[DFT-PBE] WReS3Te (#156): magnetization M = 0.00 μB per atom
[optB88-vdW] V2GeO2, 2D form: magnetization M = 0.62 μB per atom
[DFT-r2SCAN] AgTiV2O6 (#8): magnetization M = 0.30 μB per atom
[revPBE] CoMn (#166), +2.4% [11-20]/[0001] shear strain: magnetization M = 0.47 μB per atom
[RPBE] NaRuO2 (R-3m), -1.5% uniaxial strain along [0001]: magnetization M = 0.25 μB per atom
[DFT-r2SCAN] CeLaH4 (#166): magnetization M = 0.17 μB per atom
[DFT-PBEsol] Fe2Co5Pd3 (P3m1): magnetization M = 1.42 μB per atom
[DFT-r2SCAN] H2CoO2 (#164), (0001) plane strained biaxially by -1.5%: magnetization M = 0.60 μB per atom
[DFT-PBE] V2Mo4FeNi6 (#166): magnetization M = 0.00 μB per atom
[DFT-r2SCAN] La2Cu2V3O10 (#139): magnetization M = 0.18 μB per atom
[DFT-PBE] HfCoNiSi2 (#119), +1.2% [001]/[110] shear strain: magnetization M = 0.15 μB per atom
[LAK] V2RuFe (P4/mmm) (remark: doubtful): magnetization M = 0.23 μB per atom